Simulation summary

When monoclinic Ag3SnCl2F6 (space group No. 12) is calculated with DFT-r2SCAN, the density of states at the Fermi level with spin-orbit coupling is 0.32 per eV per atom. When tetragonal Sr2NiCu3Sb4 (space group No. 115) is calculated with DFT-r2SCAN, the dNN(Cu–Sb) is 2.58 Å, the dNN(Ni–Sb) is 2.62 Å and the dNN(Sr–Ni) is 3.38 Å.